According to PBE0-D3(BJ), the gas-phase reaction SiH2(NEt2)2 → SiH2(NHEt)(NEt2) + C2H4 has an absolute value of the TS imaginary frequency of 738 1/cm, a breaking C-H bond length in the transition state of 1.774 angstrom, a breaking N-C bond length in the transition state of 1.576 angstrom and a forming N-H bond length in the transition state of 1.120 angstrom.
At the PBE0-D3(BJ) level, the gas-phase reaction Ge(OEt)4 + H2S → Ge(OEt)3(SH) + EtOH shows an absolute value of the TS imaginary frequency of 813 1/cm, a breaking S-H bond length in the transition state of 1.627 angstrom, a breaking Ge-O bond length in the transition state of 1.883 angstrom, a forming O-H bond length in the transition state of 1.202 angstrom and a forming Ge-S bond length in the transition state of 2.731 angstrom.
At the PBE0-D3(BJ) level, the gas-phase reaction Al(EtCp)(CH3)2 → Al(cyclo[C(CH2CH2)CHCHCHCH])(CH3) + CH4 shows a transition-state imaginary frequency, given as a positive number of 1445 1/cm, a C-H bond length in the transition state (breaking bond) of 1.532 angstrom, an Al-C bond length in the transition state (breaking bond) of 2.172 angstrom and a C-H bond length in the transition state (forming bond) of 1.425 angstrom.
At the PBE0-D3(BJ) level, the gas-phase reaction SiHBr3 → SiBr2 + HBr shows a transition-state imaginary frequency, given as a positive number of 722 1/cm, a Si-Br bond length in the transition state (breaking bond) of 2.735 angstrom, a Si-H bond length in the transition state (breaking bond) of 1.641 angstrom and a Br-H bond length in the transition state (forming bond) of 1.722 angstrom.
According to PBE0-D3(BJ), the gas-phase reaction AlH2(NEt2) → AlH2(NHEt) + C2H4 has an absolute value of the TS imaginary frequency of 1378 1/cm, a breaking C-H bond length in the transition state of 1.631 angstrom, a breaking N-C bond length in the transition state of 1.521 angstrom and a forming N-H bond length in the transition state of 1.193 angstrom.
At the PBE0-D3(BJ) level, the gas-phase reaction BMe2(NEt2) → BMe2(NHEt) + C2H4 shows an absolute value of the TS imaginary frequency of 1020 1/cm, a breaking C-H bond length in the transition state of 1.784 angstrom, a breaking N-C bond length in the transition state of 1.693 angstrom and a forming N-H bond length in the transition state of 1.114 angstrom.
At the PBE0-D3(BJ) level, the gas-phase reaction Zn(C2H5)(acac) → Zn(C2H5)(CH3) + CH3C(O)CHCO (acac: acetylacetonate) (remark: a bond opens before this saddle, over an unknown barrier) shows a transition-state imaginary frequency, given as a positive number of 216 1/cm, a C–C distance at the transition state (breaking bond) of 2.338 angstrom, a Zn-O bond length in the transition state (breaking bond) of 2.102 angstrom and a Zn-C bond length in the transition state (forming bond) of 2.019 angstrom.
At the PBE0-D3(BJ) level, the gas-phase reaction Rh(acac)(C2H4)2 + H2 → RhH(C2H4)2 + Hacac (acac: acetylacetonato) shows an absolute value of the TS imaginary frequency of 476 1/cm, a H-H distance of the breaking bond at the TS of 0.905 angstrom, a breaking Rh-O bond length in the transition state of 2.971 angstrom, a forming O-H bond length in the transition state of 1.433 angstrom and a forming Rh-H bond length in the transition state of 1.726 angstrom.
At the PBE0-D3(BJ) level, the gas-phase reaction ZnH(NH2) → Zn + NH3 shows an absolute value of the TS imaginary frequency of 1075 1/cm, a breaking Zn-H bond length in the transition state of 1.631 angstrom, a breaking Zn-N bond length in the transition state of 1.974 angstrom and a forming N-H bond length in the transition state of 1.803 angstrom.
At the PBE0-D3(BJ) level, the gas-phase reaction PH2(OtBu) → PH2(OH) + Me2C=CH2 shows an absolute value of the TS imaginary frequency of 1275 1/cm, a breaking C-H bond length in the transition state of 1.260 angstrom, a breaking O-C bond length in the transition state of 2.226 angstrom and a forming O-H bond length in the transition state of 1.391 angstrom.
According to PBE0-D3(BJ), the gas-phase reaction TeHEt → TeH2 + C2H4 has an absolute value of the TS imaginary frequency of 126 1/cm, a breaking C-H bond length in the transition state of 1.124 angstrom, a breaking Te-C bond length in the transition state of 3.832 angstrom and a forming Te-H bond length in the transition state of 2.505 angstrom.
According to PBE0-D3(BJ), the gas-phase reaction SiH3Et → SiH4 + C2H4 has an absolute value of the TS imaginary frequency of 1045 1/cm, a breaking C-H bond length in the transition state of 1.612 angstrom, a breaking Si-C bond length in the transition state of 2.192 angstrom and a forming Si-H bond length in the transition state of 1.603 angstrom.
According to PBE0-D3(BJ), the gas-phase reaction Zn(C2H5)(acac) → ZnH(acac) + C2H4 (acac: acetylacetonate) has a transition-state imaginary frequency, given as a positive number of 809 1/cm, a C-H bond length in the transition state (breaking bond) of 1.665 angstrom, a Zn-C bond length in the transition state (breaking bond) of 2.096 angstrom and a Zn-H bond length in the transition state (forming bond) of 1.671 angstrom.
At the PBE0-D3(BJ) level, the gas-phase reaction Ru(acac)3 + H2O → Ru(OH)(acac)2 + Hacac (acac: acetylacetonato) shows an absolute value of the TS imaginary frequency of 984 1/cm, a breaking O-H bond length in the transition state of 1.343 angstrom, a breaking Ru-O bond length in the transition state of 2.116 angstrom, a forming O-H bond length in the transition state of 1.139 angstrom and a forming Ru-O bond length in the transition state of 1.992 angstrom.
At the PBE0-D3(BJ) level, the gas-phase reaction GeH3(NHMe) → GeH2 + MeNH2 shows an absolute value of the TS imaginary frequency of 1521 1/cm, a breaking Ge-H bond length in the transition state of 1.614 angstrom, a breaking Ge-N bond length in the transition state of 1.996 angstrom and a forming N-H bond length in the transition state of 1.485 angstrom.
At the PBE0-D3(BJ) level, the gas-phase reaction Al(N(CH3)2)2(CH3O) → AlH(N(CH3)2)(CH3O) + CH3NCH2 shows a transition-state imaginary frequency, given as a positive number of 541 1/cm, a C-H bond length in the transition state (breaking bond) of 1.771 angstrom, an Al-N bond length in the transition state (breaking bond) of 1.964 angstrom and an Al-H bond length in the transition state (forming bond) of 1.717 angstrom.
At the PBE0-D3(BJ) level, the gas-phase reaction BCl3 + H2O → BCl2(OH) + HCl shows an absolute value of the TS imaginary frequency of 1034 1/cm, a breaking O-H bond length in the transition state of 1.241 angstrom, a breaking B-Cl bond length in the transition state of 2.249 angstrom, a forming Cl-H bond length in the transition state of 1.527 angstrom and a forming B-O bond length in the transition state of 1.478 angstrom.
At the PBE0-D3(BJ) level, the gas-phase reaction SiH2(NEt2)2 + H2O → SiH(NEt2)2(OH) + H2 shows an absolute value of the TS imaginary frequency of 1149 1/cm, a breaking O-H bond length in the transition state of 1.160 angstrom, a breaking Si-H bond length in the transition state of 1.755 angstrom, a transition-state H-H bond length (bond being formed) of 1.088 angstrom and a forming Si-O bond length in the transition state of 1.887 angstrom.
At the PBE0-D3(BJ) level, the gas-phase reaction SiH2(NEt2)2 → Si(NEt2)2 + H2 shows an absolute value of the TS imaginary frequency of 1236 1/cm, a shortest Si-H distance in the transition state (breaking bond) of 1.520 Å, a longest Si-H distance in the transition state (breaking bond) of 1.744 Å and a transition-state H-H bond length (bond being formed) of 1.132 angstrom.
According to PBE0-D3(BJ), the gas-phase reaction Zr(NEt2)4 + H2O → Zr(NEt2)3(OH) + HNEt2 has an absolute value of the TS imaginary frequency of 315 1/cm, a breaking O-H bond length in the transition state of 1.085 angstrom, a breaking Zr-N bond length in the transition state of 2.264 angstrom, a forming N-H bond length in the transition state of 1.472 angstrom and a forming Zr-O bond length in the transition state of 2.391 angstrom.
According to PBE0-D3(BJ), the gas-phase reaction HfCl3(NHMe) → HfHCl3 + HN=CH2 has an absolute value of the TS imaginary frequency of 194 1/cm, a breaking C-H bond length in the transition state of 2.098 angstrom, a breaking Hf-N bond length in the transition state of 2.311 angstrom and a forming Hf-H bond length in the transition state of 1.863 angstrom.
At the PBE0-D3(BJ) level, the gas-phase reaction Si(OiPr)4 + NH3 → Si(NH2)(OiPr)3 + iPrOH shows an absolute value of the TS imaginary frequency of 1100 1/cm, a breaking N-H bond length in the transition state of 1.249 angstrom, a breaking Si-O bond length in the transition state of 1.994 angstrom, a forming O-H bond length in the transition state of 1.222 angstrom and a forming Si-N bond length in the transition state of 1.854 angstrom.
At the PBE0-D3(BJ) level, the gas-phase reaction CoCp2 + NH3 → CoCp(NH2) + CpH (remark: a ground state's spin is unsure) shows an absolute value of the TS imaginary frequency of 651 1/cm, a breaking N-H bond length in the transition state of 1.562 angstrom, a breaking Co-C bond length in the transition state of 3.065 angstrom, a forming C-H bond length in the transition state of 1.219 angstrom and a forming Co-N bond length in the transition state of 1.894 angstrom.
At the PBE0-D3(BJ) level, the gas-phase reaction Ge(OiPr)4 → GeH(OiPr)3 + Me2CO shows an absolute value of the TS imaginary frequency of 624 1/cm, a breaking C-H bond length in the transition state of 1.521 angstrom, a breaking Ge-O bond length in the transition state of 2.098 angstrom and a forming Ge-H bond length in the transition state of 1.670 angstrom.
At the PBE0-D3(BJ) level, the gas-phase reaction LaI3 + H2O → LaI2(OH) + HI shows an absolute value of the TS imaginary frequency of 92 1/cm, a breaking O-H bond length in the transition state of 2.291 angstrom, a breaking La-I bond length in the transition state of 3.402 angstrom, a forming I-H bond length in the transition state of 1.630 angstrom and a forming La-O bond length in the transition state of 2.103 angstrom.
At the PBE0-D3(BJ) level, the gas-phase reaction MgEt2 + NH3 → MgEt(NH2) + C2H6 shows an absolute value of the TS imaginary frequency of 1356 1/cm, a breaking N-H bond length in the transition state of 1.291 angstrom, a breaking Mg-C bond length in the transition state of 2.262 angstrom, a forming C-H bond length in the transition state of 1.489 angstrom and a forming Mg-N bond length in the transition state of 2.041 angstrom.
According to PBE0-D3(BJ), the gas-phase reaction Rh(MeCp)(chd) + NH3 → Rh(NH2)(chd) + MeCpH (chd: 1,3-cyclohexadiene) has an absolute value of the TS imaginary frequency of 944 1/cm, a breaking N-H bond length in the transition state of 1.451 angstrom, a breaking Rh-C bond length in the transition state of 3.077 angstrom, a forming C-H bond length in the transition state of 1.270 angstrom and a forming Rh-N bond length in the transition state of 2.055 angstrom.
At the PBE0-D3(BJ) level, the gas-phase reaction CF2CCHC(CF2)OH → CF2CCCCF2 + H2O shows a transition-state imaginary frequency, given as a positive number of 510 1/cm, a C-H bond length in the transition state (breaking bond) of 1.878 angstrom, a C-O bond length in the transition state (breaking bond) of 1.575 angstrom and an O-H bond length in the transition state (forming bond) of 1.034 angstrom.
At the PBE0-D3(BJ) level, the gas-phase reaction IrI3 + NH3 → IrI2(NH2) + HI (remark: a ground state's spin is unsure) shows an absolute value of the TS imaginary frequency of 699 1/cm, a breaking N-H bond length in the transition state of 1.881 angstrom, a breaking Ir-I bond length in the transition state of 2.661 angstrom, a forming I-H bond length in the transition state of 1.686 angstrom and a forming Ir-N bond length in the transition state of 1.967 angstrom.
At the PBE0-D3(BJ) level, the gas-phase reaction MoCpH(CO)3 + NH3 → MoH(NH2)(CO)3 + CpH shows an absolute value of the TS imaginary frequency of 564 1/cm, a breaking N-H bond length in the transition state of 1.578 angstrom, a breaking Mo-C bond length in the transition state of 3.170 angstrom, a forming C-H bond length in the transition state of 1.203 angstrom and a forming Mo-N bond length in the transition state of 2.151 angstrom.
According to PBE0-D3(BJ), the gas-phase reaction SiMe3(OMe) + H2O → SiMe2(OH)(OMe) + CH4 has an absolute value of the TS imaginary frequency of 860 1/cm, a breaking O-H bond length in the transition state of 1.083 angstrom, a breaking Si-C bond length in the transition state of 2.235 angstrom, a forming C-H bond length in the transition state of 1.533 angstrom and a forming Si-O bond length in the transition state of 1.913 angstrom.
According to PBE0-D3(BJ), the gas-phase reaction PH3 + NH3 → PH2(NH2) + H2 has an absolute value of the TS imaginary frequency of 1025 1/cm, a breaking N-H bond length in the transition state of 1.122 angstrom, a breaking P-H bond length in the transition state of 1.933 angstrom, a transition-state H-H bond length (bond being formed) of 1.314 angstrom and a forming P-N bond length in the transition state of 1.859 angstrom.